compound; system; theory; result
[Ce(C2H5O7P2)(OH)(H2O)4] species in an aqueous medium; "dodecahedral, singlet, ligand bound by 3 phosphoryl O, protonated at alcohol O and phosphoryl O; ligand, in any protonation state: 1-hydroxyethane-1,1-diphosphonate"; ωB97M-V/SMD//B3LYP-D4 with no outer waters; "Ce IAO atomic charge 1.33 e; ligand IAO charge, 1-hydroxyethane-1,1-diphosphonate -1.79 e; average IAO charge per water ligand 0.18 e; OH ligand charge (IAO) -0.26 e; IAO charge on the most positive H 0.435 e"
[Ce(C2O4)2(H2O)5] species in an aqueous medium; "capped square antiprismatic, singlet, ligand bound by 4 carboxyl O; ligand, in any protonation state: oxalate"; ωB97M-V/SMD//B3LYP-D4 with no outer waters; "Ce IAO atomic charge 1.39 e; mean intrinsic atomic orbital charge per oxalate ligand -1.18 e; average IAO charge per water ligand 0.19 e; IAO charge on the most positive H 0.433 e"